First-principles data

When AlCo₃Si₅ in No. 15 is calculated with r2SCAN meta-GGA, the perceptual lightness L* is 65, the redness (a*) is 13, the b* (CIELAB color) is 2 and the chroma C* is 13.

We ran r2SCAN meta-GGA on NpAlBa₂S₆ in No. 225 and found that its perceptual lightness L* is 56, its redness (a*) is -6, its b* (CIELAB color) is -1 and its chroma C* is 6.